Computed values

Task: estimate the DFT (PBEsol) result for Cd3CoO4 [Pm-3m] (remark: not the ground state).
Answer: D(E) averaged from about 0.4 eV below to about 0.4 eV above EF 0.526 states/eV per atom, spin polarisation near the Fermi level -84.79 %, Hill-averaged shear modulus GH 43.82 GPa, Young's modulus (Voigt–Reuss–Hill average) 120.2 GPa, highest zone-center phonon frequency of the computed cell 426.1 cm⁻¹ and max. atomic spin moment ms 2.590 μ_B